First-principles data

formula; system; theory; remark; log10 of the Cu(111)/SiOCH uptake rate ratio at 150 °C
bare Cu(111) versus methylated amorphous SiO2 (SiOCH model) with 2.8 Si-CH3 per nm² and 1.4 OH per nm²; "initial uptake of tricarbonyl(2,3-dimethylbutadiene)ruthenium after the inhibitor pyridine (100 Pa; a layer with a one-molecule gap in each cell wherever it stays), under 10 Pa of precursor"; transition-state theory on r2SCAN+rVV10 (no better than guessing on published processes); "this method missed its lab check on sticking probabilities; first steps on ideal surfaces, not a film's selectivity; one patch of a glass that a learned potential made; the slab may have a lower form; this approach missed its lab check on selectivity; uptake on Cu(111) is rough; uptake on SiOCH may be too low"; -8.9